compound & symmetry & case & theory & remark & result \\
\hline
BaCa4Te3Se2 & Cm & +2.4% biaxial strain parallel to (010) & r²SCAN & - & hole conductivity effective mass (directional harmonic mean) 0.416 mₑ; E(ε) − E(0) 8.896 meV atom⁻¹; average in-plane normal stress (+ tensile, − compressive) 1.797 GPa \\
BaMn2NP & Cmcm & under an applied pressure of 10 GPa & MACE-MPA-0 (machine-learned potential) & not the ground state & volume 14.1 Å³ per atom \\